According to r2SCAN+U, ZnMnO<sub>3</sub> (Pnma, no. 62) has a zinc 3d occupation number per atom of 9.9, a Zn 3d-band center vs. VBM (occupied states) of -4.83 eV, a manganese 3d occupation number per atom of 4.8, a Mn 3d-band center vs. VBM (occupied states) of -4.15 eV, an oxygen 2p occupation number per atom of 5.1 and an O 2p-band center vs. VBM (occupied states) of -3.18 eV.